- tetragonal Na3CdH5 (#140): PBEsol (remark: without LO-TO splitting) top zone-centre optical mode 1574 cm^-1
- CuAl2-type FeGe2, -1.6% uniaxial strain parallel to [001]: r2SCAN lattice parameter along the a axis 5.941 Å, lattice constant c 4.830 Å, calculated density 7.835 g/cm³, ⟨dNN⟩ 2.506 Å, shortest Fe nearest-neighbour distance 2.415 Å, distance from Fe to its farthest first-shell neighbor 2.552 Å [expt.: unstrained FeGe2 (tetragonal, I4/mcm): a = 5.9, c = 4.94 Å, density 7.7 g/cm³]
- trigonal Ca3SrNb2O9 (#164): HSE06 (remark: without LO-TO splitting) top zone-centre optical mode 904 cm^-1
- trigonal Ti2C (#164): r2SCAN (remark: without LO-TO splitting) top zone-centre optical mode 619 cm^-1
- tetragonal Pt3Ni2Cd (#123): MS0 net magnetization 0.5 μB/atom
- trigonal SrPbTeO6 (#149): optB86b-vdW ΔEf -1.7 eV/atom
- rhombohedral HInS2 (#160): HSE06 (remark: doubtful: two programs disagree under PBEsol) average S-site bond length (first coordination sphere) 1.878 Å
- rhombohedral YFeO3 (#167), at the lattice parameters of LaFeO3: LDA net magnetization 0.5 μB/atom